Computed values

Q: What does PBEsol give for monoclinic I1 P1 Sn1 (Cm) (+1.12% shear strain between [010] and [001])?
A: The orientationally averaged effective hole mass (harmonic average) is 0.604 m₀, the ΔE vs. the undeformed cell is 0.200 meV atom⁻¹ and the shear stress component is 0.188 GPa.